Simulation summary

Calculations on Co₃Pd₃HfGe₄ (#6) with DFT (r2SCAN) yield a N(E) within ~0.4 eV of EF of 0.549 states/eV per atom and a ΔE_mix vs. P-6m2 Co₆HfGe₄ and P-6m2 Pd₆HfGe₄ of 50.95 meV per atom.
Calculations on the (11-20) surface plane of CaGeSeO₆ (#149) (4.9 Å thin film) with MS0 (remark: doubtful: it includes the strain energy of another functional's geometry) yield a surface energy per unit area of 0.8 J/m².
With optPBE-vdW, we obtain for the (100) surface plane of Mg₂Zn₃S₄Se (#119) (7.8 Å thin film) an E_vac − E_CBM of 3.8 eV.
Calculations on the (10-11) surface of In3Se2 (R-3m) (7.0 Å film) with DFT (PBEsol) yield a surface energy per unit area of 0.5 J/m².
Calculations on the (010) surface plane of V₄Ni₂P₃ (#38) (15.7 Å thin film) with DFT (PBEsol) yield a mean nearest-neighbor separation of 2.298 angstrom, a slab thickness between the outermost nuclei of 14.24 angstrom and a shortest interatomic distance of 2.181 angstrom.
Calculations on HfMo11Ge4 (Immm) (close pair) with PET-OMAD-S (machine-learned potential) yield a pair interaction energy (negative = attractive) of 0.269 eV.
With hybrid DFT (HSE06), we obtain for the (001) surface plane of rock-salt ThC (#225) (10.6 Å thin film) (remark: doubtful) a work function of 3.1 eV.
Calculations on a 2D form of TaW₂SnS₈ (#8) (1 monolayer) with HSE06+D3(BJ) yield a computed energy gap of 0.0 eV.
Calculations on Ti₂WB₂ (#127) with DFT-LDA yield a N(E) within ~0.2 eV of EF of 0.476 states/eV per atom.
Calculations on platinum replacing lead in rock-salt PbTe (#225) (substitution level 1/16) with DFT (r2SCAN) (remark: doubtful) yield a substitution energy of 2.3 eV.
Calculations on the neutral nitrogen self-interstitial in Sc₂SnN (#194) (32-atom supercell, elemental reference states) with DFT (r2SCAN) yield an E_f of -0.2 eV.
With hybrid DFT (HSE06), we obtain for TaAu₂Cu (#123) a N(E) within ~0.4 eV of EF of 0.447 states/eV per atom.
With v2-sregTM, we obtain for a neutral iridium-site vacancy (site 4 of 5) in ScHf₃Ir₁₂ (#123) (supercell of 32 atoms) a N(E) within ~0.4 eV of EF of 0.818 states/eV per atom.
Calculations on a neutral Ag vacancy in Ag2CdSnS2Se2 (C2) (32-atom cell, from the pure elements) with MACE-MPA-0 (machine-learned potential) yield an E_f of 0.6 eV.
Calculations on a neutral bismuth-site vacancy in RhBi₄ (#12) (supercell of 30 atoms) with r2SCAN+rVV10 yield a N(E) within ~0.4 eV of EF of 0.509 states/eV per atom.
With hybrid DFT (HSE06), we obtain for Na₂PtTe₂ (#36) a computed energy gap of 1.4 eV.